First-principles data

MnCu2TeO6 in R3, #146 was studied in PBEsol (remark: doubtful: the result may have an error that comes from the set-up or the analysis), where its shortest bond length from Mn to its first coordination sphere equals 1.898 Å.